| compound | space group | system | method | remark | result |
|---|---|---|---|---|---|
| PtSi4C4Sn | P3m1, #156 | (11-20)-plane biaxial strain: +1.5%, cell clamped out of plane | r2SCAN | without LO-TO splitting | top zone-centre optical mode 876 cm^-1 |
| SrAl2Te4 | I422 | - | r2SCAN | - | Hill-averaged shear modulus G_H 16.22 GPa; Young's modulus (Voigt–Reuss–Hill average) 40.47 GPa; elastic stiffness coefficient c11 36.46 GPa; elastic stiffness coefficient c12 20.26 GPa; elastic stiffness coefficient c13 15.15 GPa |
| InB3As4 | R3m | at 10 GPa | r2SCAN+SOC | - | density of states N(E) averaged over approximately E_F ± 0.2 eV 0.177 states/eV per atom |
| HfSn3O8 | Pm, #6 | - | r2SCAN | - | average volume per atom 13.7 Å³ per atom |
| MoPAs | Cmc21 | -2.25% biaxial strain in the (001) plane | LAK | - | density of states N(E) averaged over approximately E_F ± 0.2 eV 0.135 states/eV per atom |
| ScLaAgCu | F-43m, #216 | - | r2SCAN+SOC | - | average volume per atom 22.6 Å³ per atom |
| Zr2WS2Se4 | P3m1, #156 | - | HISS | - | calculated energy gap 0.00 eV |
| Ag2CuGaF6 | C2/m, #12 | - | r2SCAN+D4 | without LO-TO splitting | top zone-centre optical mode 573 cm^-1 |